DFT results

| crystal | symmetry | system | method | outward relaxation of surface Co atoms relative to the slab center [Å] |
|---|---|---|---|---|
| C15 NbCo2 | Fd-3m | (110) surface, ending in half a plane of Co over NbCo | DFT (r2SCAN) | -0.15 |